DFT results

## Cu2CoSiO5 [C2/m], (001) surface, ending in O over 2 Cu, from the bulk band edges
r²SCAN+U results
ionization potential: 5.66 eV

## magnesium pyrovanadate [P1̄, no. 2], Hᵢ
HSE results
zero phonon line (hole capture at charge 0): 2.55 eV
relaxation energy (hole capture at charge 0): 1.22 eV
mean phonon energy (hole capture at charge 0): 82 meV
lower bound on the Huang Rhys factor (hole capture at charge 0): 14.9
classical barrier to nonradiative capture (hole capture at charge 0): 0.36 eV
emission peak if radiative (hole capture at charge 0): 1.33 eV

## Zr5Sb3P [P63/mcm], (10-11) surface, ending in half a plane of Zr2P over ZrSb, ZrSb, ZrSb, Zr2P and Sb
r²SCAN results
tensile surface stress averaged over directions: 1.6 N/m

## ZnAs2O4 [P21/c], O vacancy, site 4e at 0.5 0.24 0.69, in the growth that favours it most
r²SCAN+rVV10 with HSE06 band edges results
formation energy with Fermi level in mid gap: 1.99 eV

## CeZnIn [P63/mmc], (10-10) surface, ending in ZnIn over 2 Ce
r²SCAN results
work function: 4.47 eV

## intermetallic Cu₁₀Sn₃ (101̄1) [P6₃/m, no. 176], top layer Sn, then Cu and, on the other side, top layer 2 Cu, then Cu
r²SCAN results
mean surface energy: 1.21 J/m²
mean tensile surface stress averaged over directions: 1.8 N/m

## CsFe2Se3 [Cmcm], (110) surface, ending in Se over Cs
r²SCAN+rVV10 results
outer atoms move out from slab middle (Se): 0.01 Å

## C8H16Mn3N6O16 [P-1], (011) surface, ending in H over H, OH, OH, OH, ONH, CO and C3H, from the bulk band edges
HSE results
electron affinity: 2.23 eV